crystal  symmetry  system  experimental value  theory  remark  result
Cu$_{2}$ZnSiS$_{4}$  Pmn2$_{1}$  $\mathrm{Cr_{Zn}}$, substituted fraction x = 1/4  undoped Cu2ZnSiS4 (wurtz-stannite, Pmn21): band gap = 3.1 eV (indirect, E parallel to c, extrapolated to 0 K)  r2SCAN  -  calculated largest gap near E$_{F}$ 1.144 eV; calculated ε(lowest unoccupied) − ε(highest occupied) 0.344 eV
As$_{2}$SSe$_{2}$  C2/m  $\mathrm{Si_{As}}$ (6-fold site), substituted fraction x = 1/12  -  optB88-vdW  doubtful: it includes the strain energy of another functional's geometry  substitution energy E$_{sub}$ -0.33 eV
BeSiP$_{2}$  I$\bar{4}$2d  -  -  PBEsol+D3(BJ)-ATM  -  volume per atom 16.1 Å³/atom
Co$_{2}$AgCu$_{2}$Al$_{5}$  Cm  neutral $\mathrm{Cu_{i}}$, 30-atom simulation cell, with respect to the elemental phases  -  vdW-DF-cx  doubtful: it includes the strain energy of another functional's geometry  formation energy E$_{f}$ 0.02 eV
ZrTiTe$_{3}$  P$\bar{1}$  -  -  PBEsol  -  density of states N(E) averaged over approximately E$_{F}$ ± 0.4 eV 0.689 states/eV per atom
HfFeP  Pnma  (100) surface, slab thickness = 12.4 Å  -  HSE06  -  E$_{vac}$ − E$_{F}$ 4.86 eV
ScAuAgGa  -  slab model of the (110) surface, approximately 9 Å thick, with Cu on the outermost Ag sites  -  BEEF-vdW  -  density of states N(E) averaged over approximately E$_{F}$ ± 0.2 eV 0.474 states/eV per atom
Te$_{2}$Se  R3m  two-dimensional (2D) nanosheet, 1-layer slab  -  vdW-DF-C09  -  energy of cleavage 0.45 J/m2
Au$_{4}$In$_{2}$SnSb  I4/mmm  -  -  r2SCAN  -  enthalpy of formation -0.15 eV/atom
FePt$_{2}$Ni  P4/mmm  $\mathrm{Au_{Ni}}$, substituted fraction x = 1/8  -  PBEsol  -  a 3.829 angstrom; unit-cell edge length c 3.660 angstrom; average distance from the dopant site to its 12 nearest neighbors 2.729 angstrom; ΔV/V (per-atom volumes) 1.688 %
Nb3Mo2  I4/mmm  -  -  HSE06  -  density of states N(E) averaged over approximately E$_{F}$ ± 0.4 eV 0.683 states/eV per atom
RbLi₂YCl₆  No. 148  (112̄0) surface, slab thickness = 13.0 Å  -  r2SCAN  -  VBM depth below vacuum 7.55 eV
BaV$_{2}$CoO$_{8}$  P$\bar{3}$  (10$\bar{1}$0) surface, slab thickness = 8.9 Å  -  HSE06  -  largest on-site spin moment 2.552 μB
MnPt$_{3}$  P6$_{3}$/mmc  $\mathrm{Cr_{Mn}}$, with 16.7% chromium  -  PBEsol  -  density of states N(E) averaged over approximately E$_{F}$ ± 0.4 eV 1.090 states/eV per atom; spin polarization around the Fermi energy 36.42 %; total spin magnetic moment of the cell 22.46 μB; largest on-site spin moment 3.704 μB
Mn$_{2}$Ag$_{2}$AlS$_{6}$  -  slab model of the (010) surface, ≈10-Å-thick layer with the outermost S substituted by Te, indices in the ordered crystal's lattice basis  -  r2SCAN  -  E$_{vac}$ − E$_{F}$ 5.08 eV
corundum-type Ti$_{2}$O$_{3}$  R$\bar{3}$c  $\mathrm{Y_{Ti}}$, substituted fraction x = 1/16  -  SCAN+rVV10  doubtful: it includes the strain energy of another functional's geometry  substitution energy E$_{sub}$ -0.58 eV